Simulation summary

crystal	symmetry	theory	result
Ca2K3MoO6	C2/m, #12	r2SCAN+U	magnetic moment 0.00 μB per atom
Zr4MoAl3	P4/mmm	r2SCAN	mean Bader charge (Zr) 0.91 e; mean Bader charge (Mo) -1.25 e; mean Bader charge (Al) -0.80 e
Tl2U3Se6	C2/m	r2SCAN+rVV10	volume 31.8 Å³ per atom
C15H13ClN2OS	P-1, #2	r2SCAN+rVV10	nearest neighbours (C–Cl) 1.74 Å